Calculated properties

rev-vdW-DF2 predicts that a 2D slab of Ag2BrI has an E_form of -0.37 eV atom⁻¹.
GGA-PBEsol predicts that TaHfSi (No. 62) has an E_form of -0.74 eV atom⁻¹.